First-principles data

When a free-standing (001) film of 6 cation layers cut from tetragonal (P42/nmc) HfO2 (indexed on a 3.6 × 3.6 × 5.2 Å cell, with 1 H2O taken up on each face per 25 Å² cell) is calculated with PBEsol on r²SCAN+rVV10 geometries (remark: not checked against measurements), the energy of the parent bulk crystal relative to the bulk monoclinic (P21/c) phase is 134.8 meV per cation.
We ran r²SCAN+rVV10 on a free-standing (011) film of 16 cation layers cut from polar orthorhombic (Pca21) ZrO2 (polar axis c, bare, faces named by its polarization as cut) (remark: not checked against measurements) and found that its energy of the parent bulk crystal relative to the bulk monoclinic (P21/c) phase is 34.8 meV per cation.
When a free-standing (101) slab of tetragonal (P42/nmc) Hf0.5Zr0.5O2 with 2 cation layers (indexed on a 3.6 × 3.6 × 5.2 Å cell, Hf and Zr in alternate planes, in-plane lattice relaxed, with areas as cut, bare) is calculated with r²SCAN on r²SCAN+rVV10 geometries (remark: not checked against measurements), the energy of the parent bulk crystal relative to the bulk monoclinic (P21/c) phase is 114.1 meV per cation.